Simulation summary

We ran DD-r2SCAN + one-dimensional multiphonon theory with HSE06 coupling on Ba on Hf's site next to interstitial H in monoclinic HfO2 [P21/c] (net spin 1 μB at charge -2 and 0 μB at charge -3) (remark: one charge is never the lowest (negative U); from an extrapolated curve; such values missed their lab check badly, and real capture can be far faster) and found that its direct MPE electron capture cross section at 300 K (initial charge -2) is 1.7e-21 cm².
We ran r2SCAN+rVV10 on an isolated slab with 6 metal-atom layers built from bulk P42/nmc ZrO₂ in the (001) orientation (planes indexed using lattice constants 3.6, 3.6, 5.2 Å, surface oxygen replaced by NH, 1 on each face of the 26 Å² cell) (remark: not checked against measurements; the bare film is only metastable) and found that its total-energy change per substitution of NH for O on the bare film, with uptake of NH₃ and release of H₂O (negative when energetically favoured) is 1.080 eV.
We ran r²SCAN on the recoil ejection of AlF from the surface of F-modified α-Al₂O₃(0001) (O → 2 F, 10.2 nm⁻², from the bare surface) (Al at z_top − 2.74 Å (z_top = highest atom), AlF kicked as one unit along the outward normal with its shared ligands, bonded to the surface via 1 Al-O, 3 Al-F and 1 F-Al, A = 1.37 nm², T = 0 K) (remark: not checked against measurements) and found that its energy to remove a neutral AlF fragment to infinity without any relaxation is 14.23 eV.
We ran PW6B95-D3(BJ)//ωB97X-D3(BJ) on the product complex of the gas-phase abstraction Cu(P(CH3)3)Cp + O → Cu(P(CH2)(CH3)2)Cp + OH (2S+1 = 3) (remark: not checked against measurements) and found that its ΔH_298 with respect to the isolated reactants is -172.3 kJ/mol.
We ran LAK on Al_Hf in a stack of (010)-oriented m-HfO₂ between (001)-oriented TiN electrodes with an O excess of 7.5 nm⁻² (within the monoclinic HfO₂ layer, d = 8.5 Å from the electrode's outermost plane, interface 1, 7 O neighbours, 9.4×10¹³ cm^-2) (remark: one site in one model; not checked against measurements) and found that its formation energy at the electrode's Fermi level, against fcc Al and hcp Hf is 2.74 eV.
We ran B2GP-PLYP-D3(BJ)//ωB97X-D3(BJ) on the gas-phase ion-pair formation e⁻ + W(CO)4(PMe3) → W(CO)3(PMe3)⁻ + CO⁺ + e⁻ (remark: not checked against measurements) and found that its thermodynamic threshold energy at 0 K is 14.74 eV.
When the gas-phase protolysis SiH(CH3)3 + CH3C(O)OH → SiH(CH3)2(OC(CH3)(O)) + CH4 is calculated with CCSD(T)//ωB97X-D3(BJ), the enthalpy of reaction at 298 K is -103.8 kJ/mol.
When the reaction ZrCp2Cl2* + Al(C2H5)3* → Al(C2H5)3Cl* + ZrCp2Cl* on Al-terminated D023-ZrAl3(110) is calculated with r2SCAN+rVV10//rev-vdW-DF2 (remark: the same calculation in rev-vdW-DF2 missed its lab check), the energy barrier measured from the isolated adsorbed reactants is 0.82 eV.
We ran r2SCAN on HSE06 geometries on the Mn_Ga-In_Ga associate in gallium nitride (charge -1, spin 5/2, about Cs symmetry, nucleus: Ga with 4 N at 1.90 to 1.97 Å, 3.17 Å from the atom with the most spin) and found that its ⁶⁹Ga quadrupole coupling constant is -12.8 MHz and its Voronoi spin population of the atom is 0.008 electrons.
When a Zn atom (bonded to 3 O; 3.77 Å from the defect) at an O vacancy (charge +2; the missing O was bonded to 4 Zn; nearest metals Zn at 2.1 Å, Zn at 2.4 Å, Zn at 2.6 Å, Zn at 3.0 Å and Ga at 3.2 Å) in amorphous Ga-Zn-O with Ga:Zn = 1:5 is calculated with LAK on r2SCAN geometries (remark: such values missed their lab check; a learned potential made the glass; includes a lasting rearrangement of the glass), the ⁶⁷Zn quadrupolar coupling constant C_Q is 55.3 MHz.
We ran HSE06-D3(BJ)//r2SCAN+rVV10 on the etch step (*C)3CH + OH(g) → (*C)3C• + H2O(g) (OH• taking H) on diamond(111) with H on all top C atoms, one apiece (0.88 nm² surface cell) (remark: not checked against measurements) and found that its energy change of reaction, separated reactants to products after desorption is -0.81 eV, its reaction energy before product desorption, relative to the separated reactants is -1.11 eV and its energy to desorb the gaseous product is 0.30 eV.
When the V_Ca-Ni_Ca associate in calcium fluoride [Fm3̄m] (at the global minimum of its migration energy profile) is calculated with PBEsol (remark: a rival form or path lies close; the supercell may bias an open shell's anisotropy; not checked against measurements), the lowest principal value of the force dipole tensor at defect charge q = -2, Fermi level at the top of the valence band (positive when it dilates the crystal) is 1.3 eV, the P_2 (principal elastic dipole components ordered P_1 ≤ P_2 ≤ P_3, positive = expansive), q = -2, E_F = E_VBM is 5.3 eV and the highest principal component of the elastic dipole tensor, P_max (charge state -2, Fermi level at the valence band maximum, positive for expansion of the host) is 10.0 eV.
When the surface reaction CH₃NHCCH* → CH₃NCCH* + H* over θ-CuAl₂(101) (Al/Cu termination) is calculated with rev-vdW-DF2 (remark: not checked against measurements), the reaction energy at infinite separation of the adsorbed species is 0.17 eV.
We ran BEEF-vdW on rescaled rev-vdW-DF2 geometries on Rh in place of one Co atom 0.9 Å below the Co/Si-terminated CoSi(100) surface (remark: the same calculation in rev-vdW-DF2 missed its lab check on pure metals; the clean slab may be magnetic) and found that its substitution energy ΔE_sub (Rh source: solid Rh, Co sink: bulk ferromagnetic Co) is -0.47 eV.
When the point defect Tiᵢ in zirconium silicate [I4₁/amd] is calculated with r²SCAN (remark: the spin is unsure; a lower state may be missing), the number of unpaired electrons in the +4 charge state is 0.0, the number of unpaired electrons in the +3 charge state is 1, the number of unpaired electrons in the +2 charge state is 2, the number of unpaired electrons in the -1 charge state is 1, the number of unpaired electrons in the -2 charge state is 2 and the on-site magnetic moment of Ti in the +3 charge state, integrated over the PAW sphere is 0.73 μ_B.
We ran ωB97X-D3(BJ) on the gas-phase Mo(CH₂CHCH₂)₄···AlCl₃ adduct formed prior to ligand exchange to Mo(CH₂CHCH₂)₃Cl and Al(CH₂CHCH₂)Cl₂ (multiplicity = 1) and found that its r(Mo–C) of the scissile bond is 2.26 Å, its Mo–C Mayer BO (bond cleaved in the reaction) is 1.61, its r(Al–Cl) of the scissile bond is 2.11 Å, its Al–Cl Mayer BO (bond cleaved in the reaction) is 1.13, its Mo–Cl distance (bond formed in the reaction) is 5.13 Å and its Mo-Cl Mayer bond order (bond formed by the reaction) is 0.00.
We ran r2SCAN molecular dynamics on one impact of a neutral 75 eV Ar atom on reconstructed β-Si₃N₄(0001) surface, free of adsorbates (along the surface normal, targeted 0.1 Å off the highest Si atom, path 0.10 Å from Si (0.6 Å below the top) and 1.66 Å from N (at the top), 0 K slab, depth zero at the host's highest atom, positive downward) (remark: the slab is thin for this impact; one trajectory, not a mean) and found that its depth of the impinging particle after 0.7 fs of simulation time is -3.17 Å, its depth of the impinging particle after 4.1 fs of simulation time is -2.52 Å, its depth of the impinging particle after 7.5 fs of simulation time is -1.87 Å, its depth of the impinging particle after 11 fs of simulation time is -1.22 Å, its depth of the impinging particle after 14.7 fs of simulation time is -0.59 Å and its depth of the impinging particle after 15.7 fs of simulation time is -0.47 Å.
When Zn at the Ru(0001)/bilayer graphene coincidence interface (one solute atom per 0.82 nm², matched at 13:16 surface cells, rotated by 13.9°, graphene strained by -1% and -1%) is calculated with r2SCAN+rVV10 (remark: the same calculation in r2SCAN missed its lab check; an idealized interface, with no sites tried inside the graphene), the Rice-Wang strengthening energy per solute atom (negative if embrittling) with the solute on the graphene fracture surface is 2.19 eV and the change in the work of separation per unit area with the solute on the graphene fracture surface is 0.43 J/m².
When substitutional B on the Si site at a pure-edge threading dislocation (b = a) in silicon carbide [P6₃mc] (4H polytype, b = 1/3⟨11-20⟩, line direction [0001], slip plane (11̄00), lowest-energy core found, defect spacing 10.1 Å along the line) is calculated with r²SCAN (remark: this method missed its lab check in Si; the core shifts or is rebuilt, so it depends on the defects' spacing; may not be converged with the cell's size; a better reconstructed core would probably bind less), the binding energy to the dislocation in charge state -1 (positive = attractive) is 2.35 eV and the binding energy to the dislocation in charge state 0 (positive = attractive) is 3.33 eV.
We ran PBEsol on the band of the bend of OH bonded to Hf and Si (one mode per cell) at the reacting site before the step O-HfCl3* + glycol → O-HfCl2(OCH2CH2OH)* + HCl (earlier: HfCl4 binds at O-H and loses Cl as HCl) on OH-terminated α-cristobalite SiO₂(101) with 4.9 single Si-OH groups per nm² (cell area 1.6 nm²) (remark: not checked against measurements; rough, from few k-points) and found that its IR intensity per cell summed over both in-plane directions is 120 km/mol.
We ran PBEsol on Pca21 ZrO₂ with Se replacing 3.12% of the anions (σ = 0, Zr₃₂O₆₂Se₂ simulation cell, monodomain, direction 1 = longest axis, direction 3 = +P defined from the fluorite structure) (remark: not checked against measurements) and found that its piezoelectric stress coefficient e33 is -1.73 C m⁻², its piezoelectric stress coefficient e31 is -1.24 C m⁻², its piezoelectric stress coefficient e32 is -2.31 C m⁻², its piezoelectric stress coefficient e15 is -0.24 C m⁻² and its piezoelectric stress coefficient e24 is 0.65 C m⁻².
When the reactant complex of the gas-phase ligand exchange Ir(hfac)(CO)2 + BH3 → IrH(CO)2 + BH2OC(CF3)(CHC(CF3)(O)) (singlet; hfac: hexafluoroacetylacetonate) is calculated with ωB97X-D3(BJ), the entropy difference ΔS vs. free reactants (298 K, 1 bar) is -137.9 J/(mol K), the Ir–B bond length (additional bond between the reactants) is 2.37 Å, the Mayer bond order of the additional Ir–B bond between the two reactants is 0.44 and the Hirshfeld group charge Q of the atoms originating from the first reactant is 0.32 e.
When the etch step *GeF + HF(g) → *GeF-F + H (on 1 O) (HF splitting its H-F bond) on fluorinated rutile GeO2(110), with 5.6 terminal F and 5.6 bridging F per nm² (1.07 nm² cell) is calculated with r2SCAN+rVV10 (remark: other bonds change too; sensitive to the slab's thickness; charges from the smooth valence density), the Bader charge on the reacting O in the TS is -1.25 e, the Bader charge on the reacting Ge in the TS is 2.55 e, the Bader charge on the reacting F in the TS is -0.71 e and the Bader charge on the reacting H in the TS is 0.72 e.
We ran r2SCAN on r2SCAN+rVV10 geometries on intact adsorbed HI on adsorbate-free Ir (111) facet (θ = 0.98 nm⁻²) (remark: at best metastable, as a reacted form is lower) and found that its electron work function (EWF) with adsorbate is 4.72 eV.